With r2SCAN+rVV10, we obtain for MnAg2AuS4 (I-42m) (-0.5% biaxial strain in the (001) plane) a magnetization M of 0.27 μB/atom.
Calculations on L10 manganese aluminum (uniaxial [100] strain of +1%) with DFT-LDA yield a magnetization M of 1.01 μB/atom.
Calculations on Ir2Au (Fd-3m) with r2SCAN-L yield a magnetization M of 0.41 μB/atom.
With r2SCAN meta-GGA, we obtain for Mg4MnSe2Te3 (Imm2) (using the Cd4MnSe2Te3 cell parameters) a magnetization M of 0.50 μB/atom.
With HSE06 hybrid DFT, we obtain for MnPtO4 (P-1) a magnetization M of 0.00 μB/atom.
With PBEsol+SOC, we obtain for Co4AlSi3 (Im-3m) a magnetization M of 0.33 μB/atom.
With SCAN+rVV10, we obtain for MnGe2SeTe2 (P3m1) (remark: not the ground state) a magnetization M of 0.83 μB/atom.
With MS1, we obtain for Ca2Co2AgAuGe4 (C222) (remark: not the ground state) a magnetization M of 0.32 μB/atom.